Calculated properties

compound & space group & case & method & remark & result \\
\hline
C$_{10}$H$_{4}$F$_{3}$NO$_{2}$S & #14 & at 8 GPa & r2SCAN+D3(BJ) & doubtful & hole mass (harmonic mean over directions) 4.324 m_e \\
Fe$_{3}$PtNi$_{4}$ & #12 & -1.5% biaxial strain in the (010) plane & PET-OMat-S (machine-learned potential) & - & energy relative to the unstrained cell 3.418 meV/atom; mean in-plane stress, positive in tension -3.198 GPa \\